Simulation summary

| compound | space group | system | functional | remark | result |
|---|---|---|---|---|---|
| Ti₂Hf₂O | P-3m1 | - | r2SCAN meta-GGA | - | lattice constant a 3.107 Å; c-axis length 9.827 Å; mass density 9.473 g/cm³; mean nearest-neighbour distance 2.554 Å |
| AgNi5 | Pmmm | - | MACE-MPA-0 (machine-learned potential) | - | Hill shear modulus 68.09 GPa; isotropic Young's modulus in the Voigt–Reuss–Hill (VRH) scheme 180.2 GPa; polycrystalline Poisson's ratio ν (Hill average) 0.323; vL (polycrystal) 5.333 km s⁻¹; transverse wave speed cT in a polycrystalline solid 2.725 km s⁻¹; Debye temperature from elastic wave velocities 395.8 K |
| Ag2YInI6 | R3 | - | PET-OMat-S (machine-learned potential) | - | elastic constant C11 22.17 GPa; elastic constant C12 20.28 GPa; elastic constant C13 15.07 GPa; elastic constant C33 27.24 GPa; elastic constant C44 2.88 GPa; highest Γ-point phonon frequency of the simulation cell 143.1 cm-1 |
| VGe | P2₁3 | - | DFT (PBEsol) | without LO-TO splitting | highest-frequency Γ mode without LO–TO splitting 338 cm-1 |
| Ga₂ZnCu₂Se₅ | Cm | - | DFT (PBEsol) | - | atomic volume 22 A^3/atom |
| Ga₃BN₃As | P3m1 | - | r2SCAN meta-GGA | - | E_f -0.5 eV/atom |
| Al₃Ga₂Se₈ | C2/m | - | DFT-LDA | - | atomic volume 21 A^3/atom |
| wurtzite MgTe | - | +1.5% biaxial strain in the (0001) plane, other dimensions held | r2SCAN meta-GGA | without LO-TO splitting | highest-frequency Γ mode without LO–TO splitting 258 cm-1 |